First-principles data

Compound, Case, Functional, Remark, Result
H interstitial in an amorphous Ga-Zn mixed oxide (Ga:Zn = 1:5 by moles of metal), independent structural model 3 with 150 atoms, HSE06 (relaxed in HSE06) + transition-state theory with r2SCAN prefactors, "a learned potential made the glass; the activation energy is too high, to judge by measurements", "log10 of the defect's diffusivity in cm²/s (at 100 °C, Fermi level at the conduction band minimum, with trapping at charge -1) -14.6; log10 of the defect's diffusivity in cm²/s (at 200 °C, Fermi level at the conduction band minimum, with trapping at charge -1) -11.7; log10 of the defect's diffusivity in cm²/s (at 300 °C, Fermi level at the conduction band minimum, with trapping at charge -1) -10.0; log10 of the defect's diffusivity in cm²/s (at 400 °C, Fermi level at the conduction band minimum, with trapping at charge -1) -8.8"
an O vacancy in amorphous In-Zn oxide (In:Zn = 5:1), 174-atom sample no. 2, DD-PBE0 + transition-state theory with r2SCAN prefactors, a learned potential made the glass; not checked against measurements, "log10 of the defect's diffusivity in cm²/s (at 100 °C, Fermi level at the conduction band minimum, with trapping at charge 0) -15.3; log10 of the defect's diffusivity in cm²/s (at 200 °C, Fermi level at the conduction band minimum, with trapping at charge 0) -12.7; log10 of the defect's diffusivity in cm²/s (at 300 °C, Fermi level at the conduction band minimum, with trapping at charge 0) -11.0; log10 of the defect's diffusivity in cm²/s (at 400 °C, Fermi level at the conduction band minimum, with trapping at charge 0) -9.8"